## cubic Al2 Cu1 Ni1 [Fm$\bar{3}$m], (110) slab, 10.3 Å thin film
r²SCAN results
γ$_{surf}$: 1.46 J m⁻²

## orthorhombic Ag1 Se2 Y1 [P2$_{1}$2$_{1}$2$_{1}$], (001) slab, 6.8 Å thin film
HSE results
γ$_{surf}$: 0.39 J m⁻²

## trigonal As1 Hf1 P1 Ti1 [P$\bar{3}$m1], (11$\bar{2}$0) slab, 3.6 Å thin film
r²SCAN results
remark: doubtful
γ$_{surf}$: 1.23 J m⁻²

## tetragonal Au1 Cu1 Ge2 La1 [I$\bar{4}$m2], (100) slab, 6.4 Å thin film
TM results
remark: doubtful: it includes the strain energy of another functional's geometry
γ$_{surf}$: 1.47 J m⁻²